Computed values

[r²SCAN + harmonic transition-state theory] regular O atom near the interface of SiO2 on the polar faces of 4H-SiC, 2.5 Å into the amorphous SiO2 from interface 2, the C face, (000-1), of 4H-SiC against SiO2, total charge +1, reaction: H in a bond of the channel → H on the interface's O (remark: one path at one site in one model; the bonds that change differ from those named; may include a change elsewhere in the stack; only H's modes are counted; no tunnelling; not checked against measurements): kinetic isotope effect on the forward rate, hydrogen over deuterium (at 125 °C) = 3.1, kinetic isotope effect on the forward rate, hydrogen over deuterium (at 400 °C) = 2.1, kinetic isotope effect on the reverse rate, hydrogen over deuterium (at 125 °C) = 3.2, kinetic isotope effect on the reverse rate, hydrogen over deuterium (at 400 °C) = 2.1